Simulation summary

Within a learned potential, NiPd (space group R-3m) (pair: Ni Pd) is found to have an energy cost of the most favorable two-atom site exchange (ML potential) of -0.12 eV and a relative energy of the lowest alternative ordering in a small cell (MLIP) of -38 meV atom⁻¹. Li2ZnO2 (space group Fdd2) (pair: Li Zn) was studied in a learned potential, where its energy cost of the most favorable two-atom site exchange (ML potential) equals 0.37 eV and its relative energy of the lowest alternative ordering in a small cell (MLIP) equals 4 meV atom⁻¹. Within a learned potential, CuNiO2 (space group I41/amd) (pair: Cu Ni) is found to have an energy cost of the most favorable two-atom site exchange (ML potential) of 0.68 eV and a relative energy of the lowest alternative ordering in a small cell (MLIP) of -6 meV atom⁻¹. Within a learned potential, CoFe3O6 (space group C2) (pair: Co Fe) is found to have an energy cost of the most favorable two-atom site exchange (ML potential) of -0.27 eV and a relative energy of the lowest alternative ordering in a small cell (MLIP) of -19 meV atom⁻¹. LiSrN (space group P42/mmc) (pair: Li Sr) was studied in a learned potential, where its energy cost of the most favorable two-atom site exchange (ML potential) equals 2.76 eV.